[PBE+U] triclinic Li₃LuO₁₂V₄ [P1, #1]: unit-cell parameter a = 6.330 Å, unit cell dimension b = 6.359 Å, length of lattice vector c = 6.402 Å
[GGA-PBE] monoclinic Bi₂Na₂S₃Te [Cm, #8], +1.6% uniaxial strain along [100]: unit-cell parameter a = 14.50 Å, unit cell dimension b = 4.161 Å, length of lattice vector c = 7.239 Å, crystal density = 5.302 g/cc, mean nearest-neighbour distance = 2.871 Å, shortest S nearest-neighbour distance = 2.799 Å
[PBE+D3] GeSn3O8 [C2/m]: directional harmonic mean hole mass ⟨1/mh*⟩⁻¹ = 1.486 m_e
[r²SCAN] orthorhombic C₅NbSi₂Ta₂ [Imm2, #44]: crystal density = 9.291 g/cc, mean nearest-neighbour distance = 2.080 Å, unit-cell parameter a = 3.029 Å, unit cell dimension b = 4.371 Å, length of lattice vector c = 15.42 Å, Si-site bond length averaged over the 6 nearest neighbours = 2.093 Å
[HSE06@PBE] trigonal AgBiS₂ [P3m1, #156]: theoretical band gap Eg = 2.2 eV; vs expt.: AgBiS2 (phase not stated): band gap = 0.9 eV (reflectivity)
[PW91] orthorhombic GePt₂Si [Pmn2₁, #31], +1% biaxial strain in the (010) plane: density of states at the Fermi level = 0.232 states/eV per atom
[PET-OMat-S (machine-learned potential)] trigonal AlGe₂SbTe₅ [P3m1, #156] (remark: doubtful: it includes the strain energy of another functional's geometry): formation energy from the elements = -0.2 eV atom⁻¹
[GFN1-xTB (tight binding)] rhombohedral CNTi₂ [R3̄m, #166], +6.75% shear strain between [0001] and [11-20]: total energy per atom referenced to zero strain = 15.76 meV atom⁻¹, shearing stress = 7.816 GPa